- CsBrF (space group No. 139), (001) plane strained biaxially by +0.75%: GGA-PBE strain-induced change in total energy 0.410 meV atom⁻¹, mean in-plane stress σ<sub>∥</sub> (positive = tensile) 0.274 GPa
- In<sub>3</sub>AlN<sub>4</sub> (space group No. 160), (0001) plane strained biaxially by +1.6%: CHGNet 0.3.0+D3(BJ) (machine-learned potential) strain-induced change in total energy 3.961 meV atom⁻¹, mean in-plane stress σ<sub>∥</sub> (positive = tensile) 2.683 GPa